a-InGaZnO (In:Ga:Zn = 1:2:1), O atom (bonded to 2 In and 2 Ga at 1.88 to 2.59 Å), sample 8, generated by quenching, no defect introduced | r2SCAN with semicore states (remark: such values missed their lab check; a learned potential made the glass; the sign means little, as η is near 1) | NQCC C_Q for ¹⁷O: 3.34 MHz